formula & space group & system & functional & remark & quadrupole coupling eQVzz/h of ²⁵Mg [MHz] & net spin on the atom (in its Voronoi cell) [electrons] \\
\hline
periclase (MgO) & - & pair made of a substitutional boron impurity at the magnesium site and a magnesium vacancy (B_Mg–V_Mg), charge 0, spin 1/2, about Cs symmetry, nucleus: Mg with 6 O at 2.03 to 2.14 Å, 2.14 Å from the atom with the most spin, mean of 2 alike, the higher in isotropic coupling's size of 2 such & r2SCAN on HSE06 geometries & HSE06, which gave the structure, may spread the hole too far & 2.25 & -0.005 \\
4H-SiC & - & pair made of a substitutional aluminum impurity at the silicon site and a substitutional magnesium impurity at the silicon site (Al_Si–Mg_Si), 4H polytype, charge -1, spin 1, on the hexagonal site of Si and the quasi-cubic site of Si, about Cs symmetry, nucleus: Mg with 4 C at 2.06 to 2.15 Å, part of the defect, 2.13 Å from the atom with the most spin & DD-PBE0 on HSE06 geometries & - & -12.8 & 0.107 \\
θ-Al2O3 & C2/m & Mg on Al's site next to Mg on Al's site, charge +1, spin 3/2, on the Al site with 4 O at a mean 1.77 Å and the Al site with 6 O at a mean 1.93 Å, about C1 symmetry, nucleus: Mg with 6 O at 1.96 to 2.12 Å, part of the defect, 2.06 Å from the atom with the most spin & r2SCAN on HSE06 geometries & - & 6.00 & -0.004 \\